DFT results

* Sr₂Pt₃Al₄Ge (P-4m2), zinc-for-germanium substitution (Zn_Ge), 1 in 4: HSE06 DOS within ~0.4 eV of E_F 0.405 states/eV per atom